formula & symmetry & system & method & result \\
\hline
Ge1 In2 & P$\bar{4}$m2, No. 115 & - & r²SCAN & magnetization M 0.00 μB per atom \\
Cl1 S1 V1 & Cc, No. 9 & transition: Curie & HSE06 fit to orders, Monte Carlo & T$_C$ (HSE06, energy mapping) 161 K \\
Ge1 Hf2 O5 & Pnma, No. 62 & without spin polarization & r²SCAN+rVV10 & mean atomic volume 12.6 A^3/atom \\
AgVNO5 & C2/m & - & r²SCAN+U+rVV10 & mean atomic volume 12.3 A^3/atom \\
Ac1 Fr1 Po2 & Fm$\bar{3}$m, No. 225 & - & r²SCAN+rVV10 & mean atomic volume 40.5 A^3/atom \\
Ga1 O1 Sr1 & C2/m, No. 12 & - & r²SCAN & mean atomic volume 18.9 A^3/atom \\
C1 Y9 & R$\bar{3}$m, No. 166 & without spin polarization & r²SCAN & mean atomic volume 30.7 A^3/atom \\
O12 Rh1 Y6 & R$\bar{3}$, No. 148 & - & r²SCAN & largest atom-resolved magnetic moment 1.31 Bohr magnetons; μ_0M_s 0.00 T; energy change from FM to the most stable non-FM ordering -1 meV per magnetic atom \\
NiSc2SbO6 & P1 & - & r²SCAN+U+rVV10 & calculated electronic band gap 3.27 eV \\
Mo1 N6 Zr3 & Cmcm, No. 63 & - & r²SCAN & mean atomic volume 13.5 A^3/atom \\
Mo7 Si3 & I4/mmm, No. 139 & - & r²SCAN & enthalpy of formation -0.03 eV/atom \\
CoN$_2$ (cobalt dinitride) & Pa$\bar{3}$, No. 205 & - & PBEsol & magnetization M 0.00 μB per atom \\
C2 Ca1 O6 Sn1 & P2$_1$/c, No. 14 & - & r²SCAN & calculated electronic band gap 3.83 eV \\
Be1 Co1 Ir2 & P4/mmm, No. 123 & - & r²SCAN & volumetric mass density 15.90 g/cc; cohesive energy of the solid 5.92 eV/atom; D(E$_F$) 0.613 per eV per atom \\
NaAlTe2 & Pmc21 & - & r²SCAN & volumetric mass density 3.66 g/cc; formation energy with respect to competing phases 35 meV per atom; cohesive energy of the solid 3.10 eV/atom \\
Nb3 O10 Ru1 & I4/mmm, No. 139 & - & HSE06 & calculated direct band gap 1.24 eV \\